First-principles data

Compound & Space group & Functional & Calculated band gap [eV] \\
\hline
Pt5Au3 intermetallic & R-3m & HSE & 0.0 \\
NaRhCl6 & R-3 & mBEEF & 0.0 \\